tetragonal SrTiO3, missing oxygen atom neighboring a missing strontium atom (v_O–v_Sr), charge +1, spin 1/2, on the O site with 4 Sr and 2 Ti at a mean 2.49 Å, about C1 symmetry, nucleus: Sr with 11 O at 2.58 to 2.82 Å, 2.58 Å from the atom with the most spin / HSE06 (remark: this charge is never the stable one; some of the distortion may be the host's own; the isotropic part lacks core polarization) / principal HFCC A(⁸⁷Sr), smallest in magnitude: 5.37 MHz / ⁸⁷Sr principal hyperfine coupling constant of intermediate magnitude: 6.40 MHz / ⁸⁷Sr principal hyperfine coupling constant of largest magnitude: 7.08 MHz